DFT results

[G0W0@r2SCAN] 2H-aluminum nitride, on the r2SCAN structure: calculated E_g = 6.40 eV; vs measured: band gap = 6.2 eV (2H, 300 K)